We ran r2SCAN with semicore states on an O atom (bonded to 1 In, 2 Ga and 1 Zn at 1.86 to 2.25 Å) in amorphous indium gallium zinc oxide with an atomic ratio of In:Ga:Zn = 4:2:3 (undefected host, quenched structure no. 6) (remark: such values missed their lab check; a learned potential made the glass) and found that its ¹⁷O QCC (C_Q) is -2.37 MHz.
We ran LAK on r2SCAN geometries on an O atom (bonded to 4 Zn; 3.56 Å from the defect) at interstitial H (charge -1; as a hydroxyl; nearest metals Zn at 2.6 Å, Zn at 2.6 Å, In at 2.7 Å, Ga at 2.8 Å and Ga at 3.1 Å) in low-density a-InGaZnO4 (ρ = 4.75 g/cm³) (remark: such values missed their lab check; a learned potential made the glass; metals trap two of the electrons, and in HSE06 such forms are almost never as stable as charge +1) and found that its ¹⁷O QCC (C_Q) is -1.68 MHz.